At the DFT-r2SCAN level, a (0 0 1) slab of cubic TaSi (space group P2₁3, no. 198) (7.5 Å film) shows a surface energy σ of 2.32 J/m^2.
At the SG4 level, orthorhombic Nb₂WMoSi₈ (space group Cmm2, no. 35) shows a density of states within about 0.4 eV of the Fermi energy of 0.264 states/eV per atom.
At the DFT-PBEsol level, monoclinic La₃Pt₄Ge₂ (space group C2/m, no. 12) shows a closest atom–atom distance of 2.453 Å.
According to DFT-PBEsol, a (1 0 0) slab of tetragonal LaIr₂In₂ (space group I4/mmm, no. 139) (4.3 Å film) has a calculated electronic band gap of 0.00 eV.
At the DFT-PBEsol level, Al substituting for Fe (next to 8 Fe) in Fe9PtNi2 (space group P4/mmm) (1 in 18) (remark: doubtful: the cells may differ in a second way, such as a distortion that only some of them made, so their differences needn't come from the stated change) shows a total spin moment per cell of 39.06 μ_B.
At the MACE-MPA-0+D3(BJ) (machine-learned potential) level, orthorhombic H₂HgNCl (space group Pmma, no. 51) shows a ΔHf of -0.50 eV atom⁻¹.
According to r²SCAN+rVV10, a neutral I monovacancy (V_I) in rhombohedral thallium(I) iodate (TlIO₃) (space group R3m, no. 160) (45-atom cell, from the pure elements) has a formation energy E_f of 5.43 eV.
According to r²SCAN+D3(BJ), a Mo dopant on a Nb site (Mo_Nb) (site 1 of 2) in trigonal Nb₃S₄ (space group P3̄m1, no. 164) (1 in 12) has a substitution energy E_sub of 1.40 eV.
According to rVV10, a two-dimensional crystal of monoclinic Sn₂PtS₄Se₂ (space group Cm, no. 8) (2 layers) (remark: doubtful) has a valence band maximum below the vacuum level of 6.20 eV.
At the DFT (LDA) level, a P dopant on an O site (P_O) in cubic Ca₆Mg₂O (space group Fm3̄m, no. 225) (1 in 4) (remark: doubtful: it includes the strain energy of another functional's geometry) shows a substitution energy E_sub of 3.80 eV.
At the DFT-PBEsol level, a neutral Si monovacancy (V_Si) in tetragonal Sc₂CoSi₂ (space group P4/mbm, no. 127) (30-atom cell, from the pure elements) shows a formation energy E_f of 3.47 eV.
At the HSEsol level, the (100) surface of GaAl4N5 (space group I-4) (10.4 Å film) shows a valence band maximum below the vacuum level of 6.55 eV.